Computed values

Compound & System & Method & Remark & Core-level Mo 3d5/2 binding energy (from the Fermi level, calibrated to one measured line) [eV] & Core-level Mo 3d5/2 binding-energy shift (relative to the substrate's own line) [eV] & Initial-state part of the Mo 3d5/2 shift (relative to the substrate's own line) [eV] & Final-state (screening) part of the Mo 3d5/2 shift (relative to the substrate's own line) [eV] \\
\hline
O(2×1)/Mo(110) with threefold-hollow adsorption at θ_O = 0.5 & surface Mo atom (bonded to O and 10 Mo, and to 2 C of the adsorbate; 0.9 Å below the adsorbate-free surface's top heavy atom) beside intact adsorbed tricarbonyl(1,3-cyclohexadiene)ruthenium, θ = 0.89 nm⁻² & r²SCAN ΔSCF on r²SCAN+rVV10 geometries & its lab check passed, but had no case like this; at best metastable, as a reacted form is lower & 228.41 & 0.51 & 0.66 & -0.15 \\